Simulation summary

According to HSE06, CoRhAs2P2 (space group Pc, no. 7) (remark: doubtful: two programs disagree under PBEsol) has a k (589 nm) of 1.063.